compound	symmetry	theory	remark	ΔHf [eV per atom]
GaAlPAs	R3m, #160	SCAN+rVV10	-	-0.51
Mo4Sn3PbO16	R3, #146	LDA	doubtful: it includes the strain energy of another functional's geometry	-1.84
YVO4	P4/nbm, #125	RPA@r2SCAN	-	-3.11
B3AlN3As	Cm, #8	r2SCAN+D3(BJ)-ATM	-	-0.67
TaMoRhPt	Pmmm, #47	SCAN+rVV10	-	-0.61
TiZr2S6	C2/m, #12	HSE06+D3(BJ)	-	-1.75
Hg2SnGeP4	I-4, #82	MS-B86bl	-	0.04
TaAgCo2	P4/mmm	RPA@r2SCAN	-	0.11
TiTaWAl	F-43m, #216	SCAN+rVV10	-	-0.23
YLuTi2N2O4	C2, #5	r²SCAN	-	-2.95
In2Ga2P2SbAs	P2, #3	GGA-PBEsol	-	-0.18
Zn2Sc6O	Fm-3m, #225	HSE	-	-0.82
BaNiZn	P-6m2, #187	GGA-PBEsol	-	-0.06
Hf2Pt2ZnHg	C2/m	LDA	-	-0.85
TaW2Ru2	I4/mmm, #139	GGA-PBEsol	-	0.13
CoPtSe4	P2/m	HSE	doubtful: it includes the strain energy of another functional's geometry	-0.38